First-principles data

Calculations on As₅BGa₂In₂ (I4̄m2, tetragonal) with r2SCAN yield a calculated Eg of 0.17 eV.
Calculations on the Ag-Al compound Ag₈Al (I4/mmm, tetragonal) with HSE03 yield a calculated Eg of 0.00 eV.
Calculations on Ge₃S₄Se₂ (C2/m, monoclinic) with SG4 yield a calculated Eg of 0.00 eV.
Calculations on TiCr2CN2 (P3m1) with AM05 yield a calculated Eg of 0.00 eV.
Calculations on B₂NP (P4̄m2, tetragonal) ((001) plane strained biaxially by +2.4%, remaining dimensions unchanged) with HSE06@PBE yield a calculated Eg of 1.35 eV.
With HSE06, we obtain for magnesium niobium sulfide (Mg₂Nb₂S₇) (C2/m, monoclinic) a calculated Eg of 1.37 eV.
With LDA, we obtain for S₅Te₃Ti₄ (P3m1, trigonal) (uniaxial ε_[112̄0] = +2.4%, ε⊥ = 0) a calculated Eg of 0.00 eV.
Calculations on RbMgAsCl6 (P312) with DD-PBE0 yield a calculated Eg of 5.85 eV.
Experimentally, unstrained SSn (Pnma) has a band gap of 1.1 eV. Calculations on α-SSn (Pnma, orthorhombic) (uniaxial strain ε = +2% along [001]) with GLLB-SC yield a calculated Eg of 1.68 eV.
Calculations on CMoNTi (P6̄, hexagonal) (with the lattice vectors of ZrMoCN) with BEEF-vdW yield a calculated Eg of 0.00 eV.
Calculations on GeSi₄Sn (P3m1, trigonal) (external pressure of 2 GPa) with GW (G0W0 from r2SCAN) yield a calculated Eg of 0.67 eV.
With HSE06, we obtain for Hf2V3Ag (R-3m) a calculated Eg of 0.00 eV.
With vdW-DF3-opt2, we obtain for Bi4S4ICl3 (P3m1) a calculated Eg of 1.58 eV.
In experiments on GeMg2O4 (spinel, Fd-3m), the optical gap is 5.1 eV (film, spectroscopic ellipsometry). Calculations on GeMg₂O₄ (Imma, orthorhombic) with HSE06 yield a calculated Eg of 4.94 eV.
With PBEsol, we obtain for the Hf-Rh-Ag-Au compound Hf₈Rh₂AgAu (I4/mmm, tetragonal) (biaxial ε∥ = -3%, (110) plane) a calculated Eg of 0.00 eV.
Calculations on the Ba-Pd-Zn compound BaPdZn₂ (R3̄m, rhombohedral) with HISS+SOC yield a calculated Eg of 0.00 eV.
Calculations on AsRhSe (P2₁3, cubic) with LDA yield a calculated Eg of 0.81 eV.
With LDA, we obtain for the Ag-Ni-Cu compound AgNiCu₂ (Pmm2, orthorhombic) a calculated Eg of 0.00 eV.
With PBEsol, we obtain for AsCu₂SiSr (I4mm, tetragonal) a calculated Eg of 0.00 eV.
Calculations on gallium aluminum antimonide (GaAlSb₂) (P3m1, trigonal) (uniaxial strain ε = +2% along [0001]) with WC (remark: doubtful: the gap is so narrow that the bands may be crossed or inverted) yield a calculated Eg of 0.09 eV.
Measurements on HfS2 (P-3m1) at ambient pressure find a band gap of 1.9 eV. Calculations on hafnium sulfide (HfS₂) (R3̄m, rhombohedral) (external pressure of 0.5 GPa) with DD-r2SCANH yield a calculated Eg of 1.92 eV.
Calculations on AlHfMgN₄Sc (P2/m, monoclinic) with r2SCAN yield a calculated Eg of 0.89 eV.
With HSE06, we obtain for AgAuCa₂Te₆Y₂ (Amm2, orthorhombic) (biaxial ε∥ = -1%, (001) plane) a calculated Eg of 1.26 eV.
Calculations on zirconium sulfide (Zr₂S) (P6₃/mmc, hexagonal) (uniaxial strain ε = +1.5% along [0001]) with HSE06 yield a calculated Eg of 0.00 eV.
Calculations on Al₂GeO₆Zn (R3, rhombohedral) (with the lattice vectors of ZnAl₂SnO₆) with GW (G0W0 from HSE06) yield a calculated Eg of 5.99 eV.
Calculations on Al5N3PAs (Imm2) with HSE06 yield a calculated Eg of 0.50 eV.
With HSE06, we obtain for CdMg3Se3Te (R3m) a calculated Eg of 2.54 eV.
With PBEsol, we obtain for CuGeP₂ (I4̄2d, tetragonal) (biaxial ε∥ = -1%, (001) plane) a calculated Eg of 0.00 eV.
Calculations on lanthanum tin oxide (La₆Sn₃O₂) (I4/mmm, tetragonal) with HSE06 yield a calculated Eg of 0.00 eV.
Calculations on Cu₂GeSc₂Sn (P3m1, trigonal) with LDA yield a calculated Eg of 0.00 eV.
With M05, we obtain for GaMg₂N₄P (Pmn2₁, orthorhombic) (biaxial ε∥ = -0.8%, (001) plane) a calculated Eg of 5.38 eV.
With PBEsol, we obtain for Br₆CdGeLi₂ (R3, rhombohedral) (with the lattice vectors of Li₂CdSnBr₆) a calculated Eg of 2.37 eV.